According to optB88-vdW//rev-vdW-DF2, CHCC on Rh(100) (remark: the same calculation in rev-vdW-DF2 missed its lab check) has a formation energy (against CH4(g) and H2(g)) of 3.95 eV.